First-principles data

tetragonal Sr2Cu2CoO2S2 (I4/mmm) was studied in DFT (r2SCAN), where its bulk/shear modulus ratio equals 2.02, its speed of longitudinal sound waves equals 5.27 km s⁻¹, its shear-wave speed c_s equals 2.88 km s⁻¹, its mean sound velocity v_m equals 3.21 km s⁻¹, its Θ_D equals 382 K and its κ_min equals 0.98 W/m-K. tetragonal Ti2Ni2In (P42/mnm) was studied in DFT (r2SCAN), where its enthalpy of formation equals -0.4 eV atom⁻¹. Au2SnBi (Pm) was studied in DFT (r2SCAN), where its per-atom electron population of the occupied Bi(6s) states equals 1.9, its occupied Bi 6s band centre relative to E_F equals -11.01 eV, its per-atom electron population of the occupied Bi(6p) states equals 3.2 and its occupied Bi 6p band centre relative to E_F equals -3.46 eV. Within DFT (r2SCAN), orthorhombic Co6GeB2 (Immm) is found to have a cobalt 3d density of states at the Fermi energy per eV per cobalt atom of 0.88, a germanium 4s density of states at the Fermi energy per eV per germanium atom of 0.026, a germanium 4p density of states at the Fermi energy per eV per germanium atom of 0.20 and a boron 2p density of states at the Fermi energy per eV per boron atom of 0.18. hexagonal Pd3Bi (P63/mmc) was studied in DFT (r2SCAN), where its avg. Bader vol. (Pd) equals 16.7 Å3 and its avg. Bader vol. (Bi) equals 19.1 Å3. orthorhombic Ni5Cu7 (Cmmm) was studied in DFT (r2SCAN), where its closest Ni–Cu contact distance equals 2.46 angstrom, its shortest Cu–Cu bond length equals 2.47 angstrom and its shortest Ni–Ni bond length equals 2.48 angstrom. hexagonal Sc4AlC2Sb (P-6m2) was studied in DFT (r2SCAN), where its Re ε_r at 633 nm wavelength equals -2.3 and its Im(ε) at 633 nm equals 13. monoclinic CsCuMnCl5 (C2/c) was studied in r2SCAN+U+rVV10 shifted to the HSE06 gap, where its computed absorption threshold measured from the band-gap energy equals 0.08 eV, its photon energy hν at the 10 per micron onset of direct absorption equals 1.48 eV, its α at 589 nm (direct transitions only) equals 12 per μm and its ideal solar cell efficiency for a 0.5 μm thick absorber with direct absorption only equals 30.3 %. Within r2SCAN+rVV10, monoclinic Rb3SmCl6 (P21/c) is found to have an effective mass of electrons along the crystallographic b axis of 7.2 mₑ, a m_e* (12° from c*) of 10 mₑ and an electron m* at 12° relative to the a axis of 20 mₑ. Within DFT (r2SCAN), NaCuF5 (C2/c) is found to have a hole mass parallel to the c-axis of 0.30 mₑ and a b-axis hole effective mass of 10 mₑ. monoclinic Cs2CdV2O6Cl2 (Cm) was studied in DFT (r2SCAN), where its cesium electric field gradient (V_zz) equals 4.58 ×10²¹ V/m², its η_Q(Cs) equals 0.85, its size of the Cs NMR quadrupolar coupling C_Q equals 0.380 MHz, its frequency of the uppermost Cs NQR line equals 0.075 MHz, its cadmium electric field gradient (V_zz) equals -10.9 ×10²¹ V/m² and its η_Q(Cd) equals 0.35. triclinic Co2Sn13 (P-1) was studied in DFT (r2SCAN), where its single-crystal elastic constant C45 equals 1.5 GPa, its single-crystal elastic constant C46 equals 5.0 GPa and its single-crystal elastic constant C56 equals 0.8 GPa. tetragonal Ca2PdIn (P4/mmm) was studied in DFT (r2SCAN), where its enthalpy of formation equals -0.6 eV atom⁻¹. Within r2SCAN+U, rhombohedral AcBiCr2O6 (R3) is found to have a magnetic moment per atom of 0.0 μB/atom. PaSe4Br6 (P-1) was studied in r2SCAN+rVV10 shifted to the HSE06 gap, where its refractive index at 42° from [001] at a wavelength of 589 nm equals 1.93, its refractive index at 589 nm for light polarized at 38° to a equals 2.44 and its 589 nm refractive index along an indicatrix axis inclined at 39° to b equals 2.55. Within DFT (r2SCAN), orthorhombic Sr2PtAgIn4 (Amm2) is found to have a 400–700 nm absorption cross section per volume of a sphere in water in the small-particle limit of 17 μm²/μm³ and a 700–1350 nm absorption cross section per volume of a sphere in water in the small-particle limit of 6.3 μm²/μm³. tetragonal Sr2Ni4GaGe3 (P-4m2) was studied in DFT (r2SCAN), where its density of electronic states at ε_F equals 0.62 per eV per atom. orthorhombic SrNi2Ga5 (Immm) was studied in DFT (r2SCAN), where its closest Ni–Ga contact distance equals 2.27 angstrom and its closest Sr–Ni contact distance equals 3.33 angstrom. Within DFT (r2SCAN), monoclinic Sr3AlGe3 (C2/m) is found to have an imaginary part of the dielectric constant due to interband transitions at 3 eV of 16 and an imaginary part of the dielectric constant due to interband transitions at 5 eV of 6.1. Sr2InMoO6 (I4/mmm) was studied in r2SCAN+U, where its splitting between the top valence band and the next same-spin band equals 1.48 eV. Within r2SCAN+rVV10, monoclinic CaIn2SnTe4 (P2/m) is found to have a ρλ along the worst axis of 43.7 ×10⁻¹⁶ Ω m². Within DFT (r2SCAN), cubic SrPdSi (P213) is found to have a L* of 77, a CIELAB a* of -2, a CIE b* of -1 and a CIE 1976 a,b chroma of 2. trigonal Mg3RhCu2 (P-3m1) was studied in DFT (r2SCAN), where its bare intraband plasma frequency ħω_p equals 6.86 eV, its lowest principal unscreened plasma frequency equals 6.78 eV, its lowest plasmon frequency equals 14.17 eV, its localized surface plasmon resonance quality factor −ε_1/ε_2 at 633 nm equals 0.44, its solar absorptance of an opaque sample equals 26 % and its visible light transmittance of a 10 nm film equals 27 %. orthorhombic Rb3TiF8 (Cmcm) was studied in DFT (r2SCAN), where its m_e* (DOS) equals 23 mₑ, its effective density of states at the conduction band edge at 300 K equals 2.9e+21 per cm³, its energy difference from the first conduction band to the next with the same spin equals 0.00 eV, its energy distance to the bottom of the conduction band of opposite spin equals 2.50 eV, its effective mass (holes) equals 18 mₑ and its hole DOS mass m_dh equals 9.8 mₑ. monoclinic Cs2CaZn2S4 (C2/m) was studied in r2SCAN+rVV10 shifted to the HSE06 gap, where its photon energy hν at the 1 per micron onset of direct absorption equals 3.84 eV, its computed absorption threshold measured from the band-gap energy equals 0.13 eV, its photon energy hν at the 10 per micron onset of direct absorption equals 4.73 eV, its α at 589 nm (direct transitions only) equals 0.00 per μm and its ideal solar cell efficiency for a 0.5 μm thick absorber with direct absorption only equals 0.3 %. The 193Ir Mössbauer parameters of hexagonal TbIr3B2 (P6/mmm) was studied in DFT (r2SCAN), where its chemical isomer shift of Ir relative to iridium metal equals 0.03 mm/s. monoclinic BaLaCoO4 (Cm) was studied in r2SCAN+U, where its saturation magnetization equals 0.24 T and its spin polarisation at the Fermi level equals 100 %. Within r2SCAN+U, Na-ordered P2-NaCo2O4 (Pmmn) is found to have a first-order pressure coefficient of the electronic gap of -6.0 meV/GPa, a computed bandgap volume deformation potential α_V of 0.53 eV, a computed a_V (lowest direct gap) of 0.53 eV, a d ln μ/d ln V of the magnetic moment μ of 1.11 and a bulk modulus (K) of 87.5 GPa. Within DFT (r2SCAN), orthorhombic Nd2Ni2Al (Immm) is found to have a nickel electric field gradient (V_zz) of 4.93 ×10²¹ V/m², a η_Q(Ni) of 0.17, a size of the Ni NMR quadrupolar coupling C_Q of 19.3 MHz, a frequency of the uppermost Ni NQR line of 9.71 MHz, an aluminum electric field gradient (V_zz) of 1.61 ×10²¹ V/m² and a η_Q(Al) of 0.69. Within DFT (r2SCAN), trigonal CmCuZnP2 (P3m1) is found to have an E_form (SOC) of -0.840 eV atom⁻¹ and a N(E_F) including spin-orbit coupling of 0.04 per eV per atom. Within r2SCAN+rVV10, cubic Rb3AsS3 (P213) is found to have a per-atom electron population of the occupied Rb(4p) states of 6.0, a DOS-weighted average of E − E_VBM over occupied Rb 4p states of -10.38 eV, a per-atom electron population of the occupied As(4s) states of 1.7, a DOS-weighted average of E − E_VBM over occupied As 4s states of -10.24 eV, a per-atom electron population of the occupied As(4p) states of 2.9 and a per-atom electron population of the occupied S(3p) states of 5.0. monoclinic Ca2MgIrO6 (C2/m) was studied in DFT (r2SCAN), where its per-atom electron population of the occupied Ir(5d) states equals 6.0, its DOS-weighted average of E − E_VBM over occupied Ir 5d states equals -5.35 eV, its per-atom electron population of the occupied O(2p) states equals 5.1 and its DOS-weighted average of E − E_VBM over occupied O 2p states equals -3.02 eV.